Simulation summary

| Compound | System | Functional | Remark | Result |
|---|---|---|---|---|
| 5-layer stack of H-MoTe2 in AbA BcB CaC AbA BcB stacking | stacking listed bottom to top, anions in uppercase | rev-vdW-DF2 | not checked against measurements | in-plane lattice constant held at the single-layer value 3.523 Å; interlayer binding energy per interface 22.84 meV/Å^2; ΔV (top vacuum − bottom vacuum) -234.1 mV; P_2D (out of plane, positive upward) -2.073 pC/m |
| α-In₂Se₃ bilayer with outward-facing fourfold-coordinated sides along the AbBcA BaCcB → AbBcA CbAaC sliding path | εxx = εyy = -1%, atomic planes listed from the bottom, A/B/C for anions and a/b/c for cations | rev-vdW-DF2 | not checked against measurements; a layer's own planes slip at some shifts, so it may keep its form only by symmetry | lattice constant (fixed at the monolayer value under this strain) 4.016 Å; shift in the vacuum electrostatic potential step, Δ(V_above − V_below) -61.4 mV; switchable 2D sheet polarization (half the size of the change in dipole per area normal to the plane) 0.272 pC/m |
| 5-layer stack of WSe2 in AbA BaB AcA CaC AcA stacking | stacking listed bottom to top, anions in uppercase | optB86b-vdW | not checked against measurements | in-plane lattice constant held at the single-layer value 3.297 Å; interlayer binding energy per interface 25.28 meV/Å^2; ΔV (top vacuum − bottom vacuum) -50.7 mV; P_2D (out of plane, positive upward) -0.449 pC/m |
| α-In₂Se₃-like monolayer In₂S₃ | under +2% biaxial strain, relaxed from a polar initial structure, fourfold-coordinated metal at the bottom and sixfold-coordinated metal on top | LDA | not checked against measurements | lattice parameter 3.902 Å; vertical distance between the topmost and bottommost atoms 6.21 Å; height of the middle anion above the metals' mean 0.405 Å; P_2D (out of plane, positive upward) -13.29 pC/m; voltage of the top-side vacuum with respect to the bottom-side vacuum -1.501 V; mean in-plane 2D stress (positive if tensile) 2.15 N/m |
| a 4-layer stack of MoS2 in AbA BcB CbC BcB stacking | sites lettered from the bottom, anions in capitals | optB86b-vdW | not checked against measurements | in-plane lattice constant held at the single-layer value 3.161 Å; interlayer binding energy per interface 25.30 meV/Å^2; ΔV (top vacuum − bottom vacuum) -59.2 mV; P_2D (out of plane, positive upward) -0.524 pC/m |
| 4 ML MoSe₂ film with layer sequence (AbA)(CaC)(BcB)(CbC) | stacking listed bottom to top, anions in uppercase | r²SCAN+rVV10 | - | in-plane lattice constant held at the single-layer value 3.302 Å |
| a 5-layer stack of BN in Ab Ca Ab Bc Ca stacking | sites lettered from the bottom, anions in capitals | LDA | not checked against measurements | in-plane lattice constant held at the single-layer value 2.489 Å; ΔV (top vacuum − bottom vacuum) 295.2 mV; P_2D (out of plane, positive upward) 2.614 pC/m |
| bilayer WS₂ on monolayer MoS₂ with the stacking sequence AbA/BaB/AbA | stacking listed bottom to top, anions in uppercase, layers strained to a common in-plane lattice constant | rev-vdW-DF2 | not checked against measurements | lattice parameter 3.168 Å; interlayer binding energy per interface 22.74 meV/Å^2; ΔV (top vacuum − bottom vacuum) 35.1 mV; P_2D (out of plane, positive upward) 0.311 pC/m |
| 5-layer stack of WS2 in AbA BcB CaC BcB CaC stacking | stacking listed bottom to top, anions in uppercase | r²SCAN+rVV10 | - | in-plane lattice constant held at the single-layer value 3.173 Å; ΔV (top vacuum − bottom vacuum) -107.9 mV; P_2D (out of plane, positive upward) -0.955 pC/m |
| parallel-aligned 2L InSe under interlayer sliding from AbbA-BccB to AbbA-CaaC stacking | at 1 GPa vertical pressure, sites listed from the bottom up, capitals for anions | optB86b-vdW | not checked against measurements | in-plane lattice constant held at the single-layer value 4.022 Å; shift in the vacuum electrostatic potential step, Δ(V_above − V_below) 25.4 mV; switchable 2D sheet polarization (half the size of the change in dipole per area normal to the plane) 0.112 pC/m; C11 component of the monolayer's 2D stiffness tensor 52.7 N/m; C12 component of the monolayer's 2D stiffness tensor 14.4 N/m |